First-principles data

crystal; symmetry; theory; me* [m_e]
CdSSe4Zn4; R3m, rhombohedral; revPBE+D3(BJ); 0.10